Relaxed structures from a DFT study of interstitial H near the interface of orthorhombic HfO2(100) on amorphous SiO2

They can include metastable forms and reference structures, such as a clean host or a free molecule. Learned potentials proposed many of the starting structures, and made any amorphous part.

A periodic cell (HHf50O174Si37, charge -1), relaxed in r2SCAN:
262
Lattice="11.2608 0 0 0.0512 11.2991 0 0 0 25.829" pbc="T T T"
O 9.64 7.977 0.015
O 6.689 1.057 0.144
O 2.873 6.011 0.148
O 11.156 10.197 0.072
O 4.961 7.604 0.189
O 7.242 8.857 0.222
O 9.259 1.886 0.299
O 0.343 6.782 0.323
O 4.826 4.122 0.417
O 2.44 10.913 0.4
Hf 9.076 4.114 0.929
Hf 2.377 1.829 0.957
Hf 1.091 4.972 0.963
Hf 3.552 9.297 1.101
Hf 5.853 2.773 1.345
Hf 4.612 5.865 1.288
Hf 11.211 8.569 1.254
Hf 6.782 10.667 1.275
Hf 8.166 7.373 1.373
Hf 10.386 0.578 1.471
O 4.202 1.57 1.786
O 10.871 3.699 1.827
O 6.566 6.124 1.825
O 8.712 10.704 1.774
O 1.845 8.436 1.88
O 7.657 3.324 2.389
O 2.013 3.373 2.435
O 5.282 10.061 2.415
O 0.933 1.061 2.452
O 8.869 5.564 2.542
O 3.189 5.551 2.643
O 4.177 7.856 2.614
O 9.815 7.89 2.564
O 6.446 1.024 2.73
O 10.916 10.178 2.727
O 0.703 6.108 2.906
O 7.39 8.609 2.918
O 5.284 3.972 3.022
O 2.996 10.652 3.046
O 9.768 1.67 3.096
Hf 4.584 0.49 3.604
Hf 0.264 2.827 3.596
Hf 7.044 5.075 3.605
Hf 2.416 7.303 3.591
Hf 9.082 9.579 3.828
Hf 7.926 1.857 3.995
Hf 3.431 4.056 4.022
Hf 10.278 6.253 3.999
Hf 1.219 10.797 3.976
Hf 5.612 8.503 4.052
O 5.753 6.447 4.402
O 3.479 1.953 4.455
O 10.29 4.203 4.509
O 1.161 8.718 4.462
O 8.135 11.2 4.518
O 0.497 1.261 5.007
O 7.27 3.574 5.049
O 9.627 7.978 5.038
O 2.753 5.786 5.101
O 3.685 8.088 5.114
O 5.098 10.289 5.051
O 1.665 3.519 5.212
O 8.407 5.815 5.167
O 6.136 1.322 5.303
O 10.628 10.312 5.3
O 7.425 9.03 5.426
O 4.661 4.254 5.717
O 0.199 6.457 5.723
O 2.463 11.019 5.712
O 9.132 2.051 5.768
H 5.652 8.037 6.047
Hf 2.301 1.768 6.249
Hf 4.582 6.419 6.225
Hf 0.074 8.569 6.245
Hf 6.865 10.917 6.247
Hf 9.078 4.089 6.276
Hf 10.317 0.636 6.589
Hf 5.832 2.901 6.644
Hf 1.397 5.099 6.638
Hf 8.044 7.409 6.553
Hf 3.666 9.615 6.585
O 6.423 6.105 7.093
O 1.903 8.521 7.131
O 4.112 1.732 7.171
O 10.907 3.946 7.16
O 8.64 10.858 7.21
O 0.832 1.125 7.574
O 9.827 7.937 7.611
O 5.433 10.202 7.624
O 7.624 3.427 7.708
O 3.169 5.65 7.682
O 8.769 5.665 7.803
O 10.994 10.164 7.817
O 6.503 1.169 7.95
O 2 3.367 7.915
O 4.224 7.957 7.868
O 0.763 6.234 8.338
O 7.465 8.529 8.267
O 9.751 1.744 8.442
O 5.247 3.912 8.441
O 3.082 10.77 8.353
Hf 9.193 9.71 8.843
Hf 4.727 0.644 8.916
Hf 0.189 2.878 8.918
Hf 6.927 5.194 8.881
Hf 2.48 7.395 8.854
Hf 10.168 6.405 9.147
Hf 1.227 10.785 9.111
Hf 7.905 1.923 9.318
Hf 3.42 4.037 9.315
Hf 5.668 8.682 9.265
O 1.207 8.733 9.649
O 5.673 6.577 9.664
O 10.278 4.335 9.811
O 3.523 1.951 9.965
O 8.234 11.216 9.954
O 0.644 1.218 10.08
O 2.717 5.819 10.244
O 9.556 8.144 10.203
O 5.132 10.439 10.23
O 10.663 10.348 10.332
O 7.275 3.701 10.394
O 8.378 5.958 10.366
O 3.869 8.175 10.53
O 6.159 1.454 10.599
O 1.595 3.535 10.601
O 6.974 8.917 10.928
O 4.63 4.292 11.046
O 11.258 6.55 11.002
O 9.109 2.204 11.149
O 2.258 10.812 11.097
Hf 4.449 6.385 11.415
Hf 0.129 8.645 11.41
Hf 2.174 1.555 11.472
Hf 9.015 4.266 11.461
Hf 9.945 0.413 11.648
Hf 6.716 10.931 11.63
Hf 1.232 5.262 11.821
Hf 8.21 7.539 11.806
Hf 5.898 3.043 12.073
O 6.369 6.336 12.135
O 1.812 8.22 12.293
Hf 3.344 9.479 12.268
O 10.818 3.987 12.489
O 0.288 1.478 12.587
O 8.442 11.032 12.57
O 3.009 5.798 12.807
O 3.472 1.004 12.926
O 9.87 8.166 12.858
O 10.975 10.299 12.908
O 8.771 5.791 12.955
O 5.174 10.349 13.047
O 6.092 1.262 13.102
O 1.904 3.277 13.228
O 7.461 3.785 13.202
O 4.609 7.714 13.153
Si 0.291 2.871 13.379
Si 6.094 7.204 13.548
O 7.282 8.248 13.52
O 4.549 3.413 13.572
Si 4.789 0.508 13.742
O 0.798 5.841 13.755
Si 10.318 9.267 13.986
Si 7.813 5.134 14.112
O 2.728 9.855 14.157
Si 2.279 6.114 14.293
Si 3.165 3.502 14.352
O 6.483 5.988 14.599
O 11.015 2.699 14.847
O 0.32 8.713 14.817
O 9.186 9.608 15.096
O 2.888 4.875 15.152
O 2.548 7.425 15.175
Si 1.897 8.915 15.152
O 4.753 0.669 15.375
O 2.837 2.338 15.441
O 8.706 4.964 15.449
O 0.39 0.301 15.947
Si 11.042 1.773 16.166
Si 4.08 1.819 16.331
O 9.492 7.35 16.409
O 5.022 3.15 16.503
O 9.487 1.574 16.57
Si 9.195 8.942 16.586
Si 9.395 5.764 16.687
O 1.819 9.52 16.681
O 10.794 5.022 17.04
Si 0.583 10.465 17.122
O 0.564 2.631 17.292
O 7.467 3.085 17.269
O 7.767 9.143 17.384
O 10.429 9.671 17.369
Si 6.005 3.584 17.709
O 3.657 1.389 17.845
Si 8.662 2.175 17.817
Si 11.057 3.809 18.097
O 6.059 5.159 18.113
O 8.601 5.564 18.065
O 0.849 0.004 18.477
O 8.019 0.956 18.645
O 9.697 3.098 18.669
Si 7.058 8.903 18.851
O 5.539 2.75 19.012
Si 7.309 5.8 18.966
O 5.444 9.053 19.135
Si 4.231 1.85 19.312
O 0.678 4.308 19.327
O 7.289 7.371 19.26
O 1.284 6.884 19.658
Si 8.41 0.086 19.944
O 7.779 9.928 19.872
Si 0.327 10.926 19.942
O 0.529 9.341 20.026
O 10.04 11.259 20.036
O 4.693 0.542 20.114
O 3.274 2.662 20.359
O 7.451 5.047 20.381
Si 1.166 5.425 20.355
O 3.072 8.736 20.378
Si 1.541 8.223 20.539
Si 4.682 8.782 20.566
O 2.635 5.098 20.911
O 0.992 0.428 21.128
O 7.942 0.889 21.238
O 5.076 4.338 21.186
O 5.179 7.423 21.297
Si 3.561 3.895 21.414
O 0.179 5.521 21.639
Si 4.677 0.177 21.698
Si 6.578 4.614 21.669
O 5.081 9.911 21.663
O 1.067 7.938 22.064
O 7.23 3.265 22.247
O 3.25 0.403 22.357
Si 7.221 1.669 22.418
O 5.719 1.087 22.53
Si 1.681 0.644 22.561
O 6.499 5.778 22.793
Si 0.451 6.621 22.809
Si 5.452 7.019 22.851
O 3.368 3.658 23.008
O 1.389 2.128 23.135
O 4.074 6.667 23.597
O 10.353 6.777 23.656
O 6.147 8.232 23.693
O 1.216 10.871 23.67
O 8.073 1.386 23.765
O 1.614 6.211 23.831
Si 2.507 2.839 24.124
Si 2.828 6.953 24.635
O 3.306 1.721 24.948
O 2.683 8.481 25.126
Si 10.15 6.44 25.249
Si 5.857 8.672 25.208
Si 7.89 1.9 25.266
Si 1.128 11.048 25.263
O 1.866 3.57 25.476
O 10.647 4.792 25.491
O 7.4 3.405 25.598
O 5.169 10.084 25.613
O 0.563 1.217 25.767
O 8.597 5.881 25.763

A periodic cell (HHf50O174Si37, charge -1), relaxed in r2SCAN:
262
Lattice="11.2608 0 0 0.0512 11.2991 0 0 0 25.829" pbc="T T T"
O 9.634 7.963 -0.001
O 11.147 10.21 0.013
O 6.689 1.067 0.134
O 2.867 6 0.157
O 4.925 7.623 0.211
O 9.257 1.889 0.29
O 0.336 6.753 0.316
O 7.225 8.832 0.272
O 4.842 4.125 0.414
O 2.432 10.904 0.381
Hf 2.39 1.826 0.947
Hf 9.065 4.101 0.952
Hf 1.082 4.947 0.97
Hf 3.535 9.289 1.102
Hf 11.243 8.567 1.179
Hf 4.609 5.858 1.293
Hf 6.79 10.682 1.255
Hf 10.411 0.601 1.433
Hf 5.86 2.777 1.355
Hf 8.189 7.362 1.402
O 8.739 10.69 1.744
O 4.212 1.571 1.772
O 10.858 3.655 1.828
O 6.554 6.154 1.854
O 1.845 8.398 1.88
O 0.94 1.07 2.439
O 7.662 3.293 2.41
O 2.009 3.373 2.423
O 5.308 10.026 2.388
O 9.889 7.882 2.543
O 8.858 5.564 2.554
O 4.148 7.859 2.638
O 10.986 10.174 2.649
O 6.445 0.993 2.723
O 3.199 5.548 2.652
O 0.715 6.077 2.93
O 5.278 3.974 3.022
O 7.475 8.593 3.002
O 3.006 10.645 3.008
O 9.75 1.586 3.113
Hf 4.582 0.485 3.609
Hf 0.254 2.814 3.614
Hf 7.032 5.065 3.633
Hf 2.414 7.288 3.619
Hf 9.231 9.645 3.707
Hf 7.903 1.772 4.03
Hf 3.407 4.037 4.011
Hf 10.269 6.253 4.01
Hf 5.633 8.537 3.968
Hf 1.241 10.82 3.972
O 3.467 1.938 4.444
O 10.287 4.181 4.497
O 5.797 6.473 4.452
O 1.236 8.739 4.49
O 8.025 11.008 4.534
O 0.489 1.266 5.014
O 7.25 3.525 5.04
O 9.519 8.05 5.026
O 5.034 10.289 4.998
O 2.726 5.785 5.103
O 1.657 3.519 5.199
O 8.438 5.753 5.164
O 3.906 8.023 5.21
O 10.64 10.329 5.211
O 6.135 1.267 5.325
O 4.621 4.208 5.712
O 0.151 6.48 5.715
O 6.887 8.752 5.737
O 2.433 11.039 5.701
O 9.093 1.965 5.758
Hf 2.277 1.787 6.27
Hf 9.063 4.023 6.282
Hf 4.546 6.299 6.26
Hf 11.29 8.607 6.276
Hf 6.803 10.832 6.314
Hf 8.092 7.319 6.545
Hf 10.305 0.578 6.635
Hf 1.35 5.105 6.648
Hf 3.575 9.607 6.571
Hf 5.817 2.856 6.668
O 6.39 6.058 7.023
O 10.903 3.926 7.13
O 1.903 8.441 7.091
O 4.092 1.715 7.181
O 8.636 10.703 7.179
O 0.809 1.143 7.581
O 9.838 7.917 7.611
O 5.275 10.197 7.585
O 7.593 3.405 7.698
O 3.149 5.617 7.673
O 11.04 10.15 7.732
O 8.786 5.6 7.776
O 4.287 7.916 7.802
O 1.982 3.367 7.906
O 6.482 1.127 7.976
O 0.768 6.213 8.334
O 9.714 1.759 8.402
O 5.232 3.916 8.43
O 7.487 8.063 8.373
O 3.013 10.75 8.36
Hf 2.516 7.396 8.843
H 7.023 10.147 8.841
Hf 4.681 0.599 8.945
Hf 0.17 2.875 8.92
Hf 6.925 5.235 8.868
Hf 8.818 9.627 8.974
Hf 10.168 6.411 9.136
Hf 1.143 10.776 9.112
Hf 5.713 8.719 9.223
Hf 3.412 4.018 9.326
Hf 7.887 1.965 9.351
O 1.221 8.717 9.62
O 5.637 6.55 9.652
O 10.27 4.334 9.797
O 3.496 1.939 9.952
O 8.301 0.061 10.089
O 0.582 1.224 10.088
O 2.717 5.818 10.23
O 9.591 8.114 10.216
O 10.631 10.319 10.317
O 5.075 10.433 10.314
O 7.254 3.738 10.389
O 8.383 5.963 10.355
O 3.886 8.178 10.471
O 6.149 1.469 10.615
O 1.586 3.532 10.596
O 7.144 9.001 10.856
O 11.272 6.543 10.989
O 4.608 4.285 11.051
O 2.221 10.825 11.091
O 9.108 2.26 11.161
Hf 4.449 6.396 11.391
Hf 0.142 8.655 11.385
Hf 2.143 1.549 11.474
Hf 9.018 4.287 11.461
Hf 9.923 0.42 11.621
Hf 6.736 10.979 11.667
Hf 1.24 5.269 11.821
Hf 8.251 7.541 11.804
Hf 5.885 3.065 12.086
O 6.38 6.38 12.104
Hf 3.374 9.511 12.208
O 1.849 8.243 12.253
O 10.818 4.016 12.496
O 0.281 1.5 12.586
O 8.439 11.095 12.635
O 3.023 5.807 12.801
O 3.474 1.028 12.909
O 9.898 8.167 12.86
O 10.974 10.314 12.885
O 8.776 5.811 12.966
O 6.083 1.295 13.123
O 4.615 7.755 13.102
O 5.191 10.375 13.061
O 1.895 3.302 13.235
O 7.441 3.823 13.206
Si 0.282 2.889 13.379
Si 6.098 7.254 13.509
O 7.28 8.306 13.47
O 4.543 3.439 13.589
Si 4.777 0.527 13.746
O 0.807 5.885 13.744
Si 10.34 9.285 13.973
Si 7.8 5.167 14.111
O 2.755 9.892 14.109
Si 2.291 6.145 14.279
Si 3.153 3.532 14.356
O 6.481 6.051 14.577
O 11.005 2.712 14.848
O 0.352 8.746 14.8
O 2.586 7.462 15.141
Si 1.935 8.951 15.109
O 9.21 9.606 15.096
O 2.877 4.906 15.155
O 4.737 0.693 15.379
O 2.828 2.369 15.449
O 8.676 4.986 15.458
O 0.395 0.31 15.938
Si 11.037 1.776 16.159
Si 4.073 1.848 16.33
O 9.514 7.353 16.412
O 5.019 3.177 16.509
O 9.485 1.57 16.572
Si 9.226 8.945 16.585
O 1.868 9.549 16.643
Si 9.397 5.769 16.687
O 10.791 5.01 17.024
Si 0.62 10.466 17.099
O 0.56 2.622 17.295
O 7.469 3.1 17.262
O 7.803 9.15 17.397
O 10.473 9.662 17.362
Si 6.011 3.602 17.709
O 3.656 1.413 17.846
Si 8.658 2.182 17.811
Si 11.055 3.806 18.089
O 6.075 5.176 18.122
O 8.62 5.575 18.078
O 0.953 11.282 18.465
O 7.999 0.973 18.644
O 9.695 3.1 18.668
Si 7.08 8.912 18.857
O 5.548 2.766 19.014
Si 7.326 5.813 18.975
O 5.461 9.049 19.142
Si 4.242 1.862 19.307
O 0.682 4.313 19.314
O 7.314 7.382 19.277
O 1.277 6.891 19.663
Si 8.425 0.101 19.93
O 7.787 9.945 19.882
Si 0.346 10.937 19.921
O 10.057 11.277 19.969
O 4.708 0.546 20.097
O 0.537 9.356 20.068
Si 1.165 5.426 20.347
O 3.288 2.666 20.365
O 7.464 5.063 20.393
O 3.08 8.724 20.384
Si 1.546 8.223 20.553
Si 4.691 8.779 20.569
O 2.633 5.101 20.909
O 0.989 0.468 21.104
O 7.996 0.903 21.241
O 5.081 4.359 21.18
O 5.19 7.427 21.313
Si 3.57 3.905 21.411
O 0.177 5.507 21.632
Si 4.688 0.182 21.68
Si 6.582 4.623 21.671
O 5.08 9.914 21.664
O 1.076 7.918 22.078
O 7.231 3.27 22.243
O 3.261 0.429 22.332
Si 7.24 1.675 22.404
Si 1.691 0.67 22.531
O 5.743 1.082 22.508
O 6.496 5.773 22.81
Si 0.451 6.598 22.809
Si 5.453 7.017 22.866
O 3.386 3.669 23.009
O 1.399 2.149 23.121
O 4.071 6.677 23.613
O 1.231 10.888 23.635
O 10.35 6.744 23.656
O 6.157 8.217 23.721
O 8.08 1.397 23.761
O 1.611 6.181 23.834
Si 2.518 2.847 24.115
Si 2.812 6.939 24.642
O 3.31 1.721 24.936
O 2.637 8.467 25.133
Si 10.138 6.415 25.248
Si 5.853 8.665 25.23
Si 1.134 11.057 25.226
Si 7.889 1.912 25.256
O 1.875 3.568 25.474
O 10.631 4.767 25.503
O 7.399 3.412 25.605
O 5.179 10.09 25.607
O 0.575 1.225 25.744
O 8.589 5.871 25.786

A periodic cell (HHf50O174Si37, charge -1), relaxed in r2SCAN:
262
Lattice="11.2608 0 0 0.0512 11.2991 0 0 0 25.829" pbc="T T T"
O 9.654 7.99 0.013
O 11.168 10.232 0.038
O 6.719 1.089 0.134
O 2.886 6.022 0.144
O 4.935 7.653 0.216
O 9.286 1.916 0.291
O 0.357 6.784 0.33
O 7.242 8.859 0.265
O 4.881 4.163 0.39
O 2.455 10.93 0.378
Hf 2.404 1.851 0.947
Hf 9.086 4.133 0.958
Hf 1.116 4.981 0.985
Hf 3.553 9.319 1.107
Hf 11.258 8.59 1.201
Hf 5.886 2.81 1.338
Hf 4.623 5.881 1.288
Hf 6.813 10.704 1.26
Hf 10.432 0.626 1.442
Hf 8.199 7.399 1.41
O 8.767 10.715 1.742
O 4.234 1.614 1.765
O 10.879 3.703 1.837
O 6.557 6.217 1.875
O 1.859 8.437 1.905
O 0.961 1.096 2.44
O 7.671 3.334 2.406
O 2.023 3.395 2.422
O 5.318 10.055 2.386
O 3.173 5.569 2.609
O 8.856 5.603 2.571
O 9.894 7.916 2.561
O 6.467 1.023 2.716
O 4.16 7.876 2.65
O 11.007 10.2 2.684
O 5.293 4.043 2.992
O 0.717 6.127 2.954
O 7.484 8.653 2.995
O 3.027 10.678 2.99
O 9.772 1.634 3.105
Hf 4.595 0.528 3.602
Hf 0.274 2.86 3.619
Hf 7.033 5.124 3.65
Hf 2.431 7.306 3.619
Hf 9.247 9.672 3.719
Hf 7.925 1.832 4.013
Hf 3.439 4.066 3.995
Hf 10.262 6.294 4.026
Hf 5.637 8.569 3.974
Hf 1.28 10.856 3.983
O 3.501 1.998 4.426
O 10.286 4.226 4.493
O 5.786 6.515 4.484
O 8.085 11.073 4.522
O 1.277 8.746 4.552
O 0.511 1.297 4.988
O 7.279 3.578 5.032
O 5.07 10.34 4.998
O 2.792 5.781 5.062
O 9.518 8.106 5.061
O 1.675 3.567 5.199
O 8.428 5.828 5.2
O 6.161 1.318 5.289
O 3.895 8.099 5.254
O 10.701 10.341 5.259
O 2.54 11.119 5.646
O 4.679 4.255 5.703
O 0.12 6.503 5.732
O 6.913 8.794 5.686
O 9.12 2.033 5.75
Hf 2.304 1.834 6.267
Hf 9.093 4.088 6.285
Hf 4.514 6.347 6.283
Hf 0.076 8.618 6.275
Hf 6.826 10.877 6.264
Hf 10.305 0.633 6.604
Hf 5.852 2.894 6.646
Hf 8.078 7.408 6.601
Hf 3.655 9.724 6.624
Hf 1.414 5.173 6.666
H 2.107 6.999 6.831
O 10.906 3.953 7.144
O 6.372 6.204 7.105
O 4.143 1.76 7.154
O 8.611 10.774 7.159
O 1.806 9.054 7.324
O 0.833 1.098 7.511
O 9.884 7.913 7.647
O 5.419 10.204 7.639
O 7.642 3.436 7.696
O 3.304 5.458 7.78
O 8.732 5.674 7.823
O 4.203 7.959 7.819
O 10.887 10.204 7.827
O 6.545 1.157 7.927
O 1.992 3.343 7.906
O 7.49 8.501 8.343
O 9.747 1.73 8.41
O 0.737 6.108 8.42
O 3.143 10.915 8.382
O 5.298 3.853 8.469
Hf 2.416 7.32 8.712
Hf 4.77 0.698 8.939
Hf 0.203 2.856 8.906
Hf 6.905 5.199 8.895
Hf 9.166 9.699 8.884
Hf 1.264 10.638 9.039
Hf 10.138 6.389 9.192
Hf 7.921 1.943 9.323
Hf 5.652 8.676 9.29
Hf 3.431 4.029 9.351
O 5.658 6.577 9.669
O 1.185 8.615 9.674
O 10.248 4.3 9.801
O 0.704 1.162 9.988
O 3.571 1.964 10.016
O 8.266 11.227 9.962
O 2.709 5.853 10.249
O 9.544 8.138 10.239
O 5.178 10.471 10.213
O 10.696 10.312 10.341
O 7.284 3.708 10.398
O 8.365 5.953 10.383
O 6.194 1.467 10.593
O 1.588 3.522 10.581
O 3.928 8.222 10.576
O 4.644 4.317 11.049
O 11.207 6.512 11.05
O 6.967 8.919 10.954
O 9.119 2.19 11.139
O 2.246 10.742 11.067
Hf 2.16 1.485 11.426
Hf 4.426 6.416 11.427
Hf 0.129 8.615 11.439
Hf 9.022 4.255 11.468
Hf 9.937 0.38 11.629
Hf 6.71 10.929 11.642
Hf 1.236 5.249 11.819
Hf 8.198 7.534 11.835
Hf 5.892 3.045 12.066
O 6.354 6.346 12.144
O 1.817 8.19 12.319
Hf 3.333 9.471 12.299
O 0.287 1.459 12.531
O 10.819 3.966 12.485
O 8.442 11.018 12.575
O 3.009 5.773 12.817
O 3.432 0.914 12.92
O 9.861 8.156 12.888
O 10.973 10.291 12.922
O 8.76 5.775 12.966
O 6.058 1.249 13.08
O 5.186 10.322 13.056
O 1.902 3.248 13.216
O 7.451 3.766 13.209
O 4.591 7.696 13.201
Si 0.295 2.837 13.352
O 4.529 3.366 13.559
Si 6.08 7.188 13.571
O 7.275 8.227 13.558
Si 4.77 0.481 13.736
O 0.795 5.815 13.757
Si 10.314 9.265 14.003
Si 7.802 5.116 14.118
O 2.729 9.826 14.198
Si 3.15 3.474 14.344
Si 2.274 6.087 14.3
O 6.466 5.957 14.606
O 11.015 2.642 14.816
O 0.311 8.704 14.839
O 9.185 9.618 15.112
O 2.882 4.843 15.152
O 2.527 7.389 15.202
Si 1.891 8.883 15.181
O 4.755 0.657 15.369
O 2.833 2.312 15.441
O 8.695 4.955 15.458
O 0.396 0.275 15.954
Si 11.045 1.748 16.155
Si 4.084 1.807 16.326
O 9.477 7.349 16.414
O 5.024 3.141 16.497
O 9.491 1.554 16.564
Si 9.188 8.941 16.595
Si 9.391 5.761 16.686
O 1.811 9.485 16.712
O 10.794 5.018 17.026
Si 0.581 10.444 17.133
O 0.562 2.626 17.272
O 7.472 3.077 17.254
O 7.76 9.152 17.392
O 10.423 9.659 17.39
Si 6.013 3.581 17.695
O 3.671 1.381 17.847
Si 8.665 2.165 17.804
Si 11.056 3.802 18.079
O 6.071 5.155 18.104
O 8.614 5.559 18.077
O 0.903 11.297 18.479
O 8.017 0.951 18.639
O 9.7 3.088 18.656
Si 7.055 8.908 18.857
O 5.551 2.756 19.007
Si 7.313 5.801 18.963
O 5.443 9.064 19.15
Si 4.246 1.854 19.308
O 0.671 4.311 19.314
O 7.283 7.373 19.253
O 1.26 6.894 19.662
Si 8.41 0.089 19.942
O 7.781 9.929 19.882
Si 0.328 10.942 19.946
O 10.039 11.268 20.039
O 4.72 0.554 20.12
O 0.534 9.361 20.066
Si 1.154 5.427 20.346
O 3.286 2.669 20.352
O 7.455 5.064 20.388
O 3.072 8.722 20.389
Si 1.537 8.224 20.551
Si 4.681 8.789 20.579
O 2.627 5.105 20.894
O 0.991 0.476 21.113
O 7.944 0.903 21.232
O 5.074 4.366 21.168
O 5.198 7.439 21.313
Si 3.564 3.911 21.398
O 0.177 5.511 21.64
Si 4.686 0.191 21.703
Si 6.572 4.629 21.667
O 5.063 9.919 21.681
O 1.067 7.928 22.076
O 7.215 3.275 22.244
O 3.256 0.447 22.343
Si 7.229 1.681 22.414
Si 1.687 0.686 22.541
O 5.735 1.082 22.548
O 6.49 5.779 22.808
Si 0.45 6.608 22.812
Si 5.46 7.034 22.866
O 3.38 3.683 22.997
O 1.394 2.165 23.13
O 4.073 6.71 23.608
O 1.229 10.902 23.643
O 10.355 6.766 23.665
O 6.172 8.229 23.723
O 8.1 1.416 23.756
O 1.616 6.203 23.835
Si 2.519 2.868 24.115
Si 2.817 6.968 24.638
O 3.319 1.747 24.933
O 2.641 8.493 25.141
Si 5.866 8.691 25.229
Si 1.149 11.076 25.234
Si 7.92 1.934 25.253
Si 10.156 6.442 25.261
O 1.886 3.593 25.479
O 10.65 4.8 25.512
O 7.429 3.435 25.598
O 5.195 10.117 25.606
O 0.59 1.246 25.747
O 8.604 5.901 25.802
